Computed values

r2SCAN predicts that tetragonal Co6Zn2CN (space group P4/mmm) has a μ_Zn of -0.06 μ_B, a μ_C of -0.04 μ_B and a μ_N of 0.10 μ_B.

r²SCAN+rVV10 gives tetragonal La2Sb2TeS (space group P4mm) a ρ of 6.53 g/cm^3.

r²SCAN+U gives monoclinic LiNiOF2 (space group P2_1/c) a mean atoms-in-molecules (AIM) charge on Li of 0.91 e, a mean atoms-in-molecules (AIM) charge on Ni of 1.44 e, a mean atoms-in-molecules (AIM) charge on O of -0.72 e and a mean atoms-in-molecules (AIM) charge on F of -0.81 e.

r2SCAN predicts that rhombohedral Cr4SbSe8 (space group R-3m) has an atomic volume of 23.2 Å³/atom.

r2SCAN gives orthorhombic ordered Hf0.5Zr0.5Al (space group Amm2) a zz component of the Hf electric-field-gradient tensor in its principal axis system of -20.4 ×10²¹ V/m², a Hf quadrupolar asymmetry parameter ηQ of 0.49, a Hf quadrupolar coupling constant CQ (absolute value) of 1659 MHz, a highest zero-field quadrupole resonance frequency of the Hf nuclei of 347 MHz, a zz component of the Zr electric-field-gradient tensor in its principal axis system of -9.35 ×10²¹ V/m² and a Zr quadrupolar asymmetry parameter ηQ of 0.55.

r2SCAN gives orthorhombic ZrAgAl (space group Cmcm) a D(EF) of 0.44 per eV per atom.

r2SCAN predicts that orthorhombic Hf3Zr2Mn (space group Cmmm) has a D(EF) of 0.54 per eV per atom.

r²SCAN+U gives NaTlNiF6 (space group P-31c) an in-plane (ab) hole effective mass of 20 mₑ.